Computed values

r2SCAN+rVV10 run on clean GaN(10-10) slab, band of the Hf-Cl stretch of Cl bonded to Hf (one mode per cell) at the reacting site after the step HfCl4 → HfCl3* + Cl*, cell covering 1.0 square nanometres (remark: the product may have lower forms; less sure, as it couples to atoms that were held) finished: harmonic wavenumber = 397 cm-1
r2SCAN+rVV10 run on α-cristobalite SiO2(101) surface with 4.9 single silanol groups per nm², gain peak (mostly the O-H stretch of OH bonded to Si) in the infrared difference spectrum (after less before, reacting groups only, field normal to the surface, 20 cm-1 line width) of the step O-H* + SiMe3(OMe) → O-SiMe2(OMe)* + CH4, cell covering 1.6 square nanometres (remark: such values missed their lab check in r2SCAN+rVV10; the product may have lower forms) finished: harmonic wavenumber = 3794 cm-1
r²SCAN run on polar orthorhombic HfO2 (Pca21, orthorhombic), H_i–Sc_Hf center, charge 0, C1 symmetry, local vibrational mode: the 2nd highest of 3, a bend or wag of H across its bond to O finished: harmonic wavenumber = 893 cm-1, harmonic wavenumber (¹⁸O in place of ¹⁶O at an O 0.97 Å from the defect's H) = 891 cm-1
r2SCAN+rVV10 run on NH2/NH-terminated β-Si3N4(0001) (6.0 NH2 nm⁻², 6.0 NH nm⁻²), band of the rock of CH2 bonded to C and N (mixed with the rock of CH3 bonded to C; rock of CH3 bonded to N; the higher in wavenumber of 2 such; one mode per cell) at the reacting site after the step N-Hf(NH2)(NEtMe)2* + NH3 → N-Hf(NH2)2(NEtMe)* + HNEtMe (earlier: Hf(NEtMe)4 binds at N-H and loses NEtMe as HNEtMe, then NH3 replaces the grafted group's NEtMe with NH2, releasing HNEtMe), cell covering 1.5 square nanometres (remark: such values missed their lab check in r2SCAN+rVV10; the product may have lower forms) finished: harmonic wavenumber = 1164 cm-1
GGA-PBEsol run on otherwise H-terminated Si(001)-2×1, band of the Si-Cl stretch of Cl bonded to Si (2 modes per cell) at the reacting site after the step SiH2Cl2(g) → SiH2Cl* + Cl* (at the two atoms of one dimer (bare Si and bare Si)), cell covering 2.4 square nanometres (remark: the product may have lower forms) finished: harmonic wavenumber (intensity-weighted mean) = 528 cm-1